First-principles data

Task: estimate the PET-MAD-S 1.6 (machine-learned potential) result for CsPtF6 (space group R-3m) (-1% uniaxial strain along [1-100]).
Answer: strain-induced change in total energy 0.175 meV/atom and axial stress under uniaxial loading (tensile positive) -0.299 GPa

Task: estimate the MS-PBEl result for silver gallium ditelluride (AgGaTe2) (space group I-42d).
Answer: calculated E_gap 0.43 eV
Measurements on AgGaTe2 (I-42d) find a band gap of 1.32 eV (chalcopyrite, 300 K).

Task: estimate the GGA-PBEsol result for Ag6AlSn3 (space group Cm).
Answer: mean distance d_avg of the 12 nearest atoms from the Sn site 3.087 Å

Task: estimate the GGA-PBEsol result for CrRh3 (space group Pmmn).
Answer: cell volume per atom 12.9 Å3/atom